When H_{i} migration in bcc Mo (path: the lowest for long-range travel) is calculated with GGA-PBEsol, the migration energy ΔE_m is 0.16 eV.